Computed values

According to r2SCAN, GdRuIrSi₂ (#119) has a heat of formation of -1.08 eV per atom.